Calculated properties

With r2SCAN on r2SCAN+rVV10 geometries, we obtain for a surface Pt atom (bonded to 9 Pt, and to Cl of the adsorbate; 0.1 Å above the adsorbate-free surface's top heavy atom; one of 2 alike) beside intact adsorbed HfCl4 on clean Pt(111) (surface coverage 0.94 nm⁻²) a Q_Bader of Pt (ground state) of 0.05 e and a Bader charge of Pt with the core hole (hole charge included) of 0.09 e.

With r²SCAN, we obtain for Pt diffusing interstitially in dipalladium silicide (P-62m, No. 189) a Bader charge on Pt at the saddle point of -0.86 e, a m_Pt at the TS of 0 μB, a transition-state relaxation volume of 28.3 Å3, a nearest platinum-silicon distance at the transition state of 2.36 Å and a nearest platinum-palladium distance at the transition state of 2.67 Å.

Calculations on Pt migration by the interstitial mechanism in MoP (P-6m2) with r²SCAN yield a Bader charge on Pt at the saddle point of -0.78 e, a m_Pt at the TS of 0 μB, a transition-state relaxation volume of 21.3 Å3, a nearest platinum-phosphorus distance at the transition state of 2.18 Å and a nearest platinum-molybdenum distance at the transition state of 2.46 Å.

With r²SCAN, we obtain for a Pt-for-C substitution (Pt_C) in Ti₂CN (I4₁/amd, No. 141) (chemically ordered alloy) a Bader charge on Pt of -1.22 e, a local magnetic moment on Pt of 0 μB, a V_rel of 15.4 Å3, a minimum Pt-Ti distance of 2.36 Å, a minimum Pt-C distance of 3.04 Å and a minimum Pt-N distance of 3.05 Å.